First-principles data

DFT-LDA run on PbAt2, 2D sheet, two layers, turned 180°, At over a deeper At finished: electron affinity = 4.27 eV
r2SCAN meta-GGA run on CaF2-type NiSi2 finished: bulk modulus = 163 GPa